Computed values

Crystal	Method	Remark	out-of-plane electronic dielectric constant of the film
MgO(100)/MoN(10-10) stack	r2SCAN+rVV10	this method missed its lab check	3.02